the gas-phase oxygen transfer MoOCl3 + CO → MoCl3 + CO2 by r²SCAN-D4//ωB97X-D3(BJ) (remark: the same calculation in ωB97M-V missed its lab check on transition metals' reaction enthalpies) → heat of reaction ΔH at 298 K 38.2 kJ/mol
the gas-phase reaction Hf(CH3O)3Cp + Si(O)(OSiH3)2 → Hf(OSi(OSiH3)2(cyclo[CHCHCHCHCH]))(CH3O)3, second reactant: a molecular model of a silanone, which is an Si=O; surface modeled: silica by PBE0-D3(BJ)//ωB97X-D3(BJ) (remark: not checked against measurements) → heat of reaction ΔH at 298 K -251.1 kJ/mol
the gas-phase reaction Ta(vinyl)F4 → TaHF4 + C2H2 by ωB97M-V//PBE0-D3(BJ) (remark: not checked against measurements) → heat of reaction at 298 K (ΔH, negative if exothermic) 192.3 kJ/mol, ΔGr at 298 K and 1 bar 150 kJ/mol, ΔGr at 500 K and 1 bar 120 kJ/mol, ΔGr at 700 K and 1 bar 90 kJ/mol
the gas-phase reaction MoOF4 + NH3 → MoOF3(NH2) + HF by PBE0-D3(BJ) (remark: not checked against measurements) → heat of reaction at 298 K (ΔH, negative if exothermic) 46.0 kJ/mol, entropy change of the reaction at 298 K and 1 bar 11 J/(mol K)
gas-phase reaction AlMe2(OiPr) + H2O → AlMe2(OH) + iPrOH by ωB97M-V//PBE0-D3(BJ) (remark: not checked against measurements) → heat of reaction at 298 K (ΔH, negative if exothermic) 0.9 kJ/mol, ΔGr at 298 K and 1 bar -7 kJ/mol, ΔGr at 500 K and 1 bar -15 kJ/mol, ΔGr at 700 K and 1 bar -24 kJ/mol
gas-phase conversion of SiCl₄ to SiH₃SiCl₃ via silylation by Si₂H₆ with release of SiH₃Cl by PW6B95-D3(BJ)//ωB97X-D3(BJ) (remark: not checked against measurements) → heat of reaction ΔH at 298 K -3.3 kJ/mol
gas-phase reaction SiH2I2 + H2O → SiH2I(OH) + HI by PBE0-D3(BJ) → heat of reaction at 298 K (ΔH, negative if exothermic) -8.3 kJ/mol, entropy change of the reaction at 298 K and 1 bar 8 J/(mol K)
gas-phase reaction Hf(OMe)4 → HfH(OMe)3 + HCHO by ωB97M-V//PBE0-D3(BJ) (remark: not checked against measurements) → heat of reaction at 298 K (ΔH, negative if exothermic) 242.4 kJ/mol, ΔGr at 298 K and 1 bar 195 kJ/mol, ΔGr at 500 K and 1 bar 159 kJ/mol, ΔGr at 700 K and 1 bar 123 kJ/mol
the gas-phase reaction Ti(N(CH3)2)2Cl2 → Ti(N(CH3)2)Cl2 + N(CH3)2 by ωB97M(2)//PBE0-D3(BJ) (remark: not checked against measurements) → ΔH_rxn at 298 K 323.9 kJ/mol
gas-phase reaction Al(CH3CH(CH3)O)Cl2 → AlHCl2 + CH3C(CH3)O by r²SCAN+rVV10//PBE0-D3(BJ) (remark: not checked against measurements) → ΔH_rxn at 298 K 181.3 kJ/mol
gas-phase ligand exchange via proton transfer RhCl(CO)₂ + CH₃CH(CH₃)OH → Rh(CH₃CH(CH₃)O)(CO)₂ + HCl by r²SCAN-D4//ωB97X-D3(BJ) (remark: the same calculation in ωB97M-V missed its lab check on transition metals' reaction enthalpies) → heat of reaction ΔH at 298 K 36.5 kJ/mol
reaction of MoO₂Br₂ with HCOOH to form MoO₂(HCOO)Br and HBr in the gas phase by ωB97M-V//ωB97X-D3(BJ) (remark: this method missed its lab check on transition metals' reaction enthalpies) → heat of reaction ΔH at 298 K 23.5 kJ/mol, Gibbs free energy of the products relative to the reactants at 100 °C and 1 bar 32.3 kJ/mol, Gibbs free energy of the products relative to the reactants at 200 °C and 1 bar 34.6 kJ/mol, Gibbs free energy of the products relative to the reactants at 300 °C and 1 bar 36.8 kJ/mol, Gibbs free energy of the products relative to the reactants at 400 °C and 1 bar 38.8 kJ/mol
the gas-phase reaction Al(N(CH3)2)2Cp → AlCp + CH3N(CH3)N(CH3)CH3 by ωB97M(2)//PBE0-D3(BJ) (remark: not checked against measurements) → ΔH_rxn at 298 K 252.2 kJ/mol
gas-phase reaction MoH2(EtCp)2 → MoH(EtCp)2 + H by rev-vdW-DF2//PBE0-D3(BJ) (remark: not checked against measurements) → ΔH_rxn at 298 K 294.4 kJ/mol
gas-phase reaction InCl2(OEt) → InHCl2 + MeCHO by PBE0-D3(BJ) (remark: not checked against measurements) → heat of reaction at 298 K (ΔH, negative if exothermic) 76.1 kJ/mol, entropy change of the reaction at 298 K and 1 bar 163 J/(mol K)
gas-phase reaction InF3 + H2O → InF2(OH) + HF by ωB97M-V//PBE0-D3(BJ) (remark: not checked against measurements) → heat of reaction at 298 K (ΔH, negative if exothermic) 20.6 kJ/mol, ΔGr at 298 K and 1 bar 19 kJ/mol, ΔGr at 500 K and 1 bar 17 kJ/mol, ΔGr at 700 K and 1 bar 15 kJ/mol